L12 FePd3 [Pm-3m], Pd 3d core level, reference: palladium, in space group 225; r²SCAN; electron binding energy with the Fermi level taken as zero: 335.76 eV; binding energy shift ΔE_B: 0.68 eV; initial-state component of the XPS chemical shift: 0.37 eV; final-state screening contribution to the chemical shift: 0.31 eV
Rh-Al compound Rh₂Al₅ [P6₃/mmc], Al 2p3/2 core level; HSE06; electron binding energy with the Fermi level taken as zero: 73.07 eV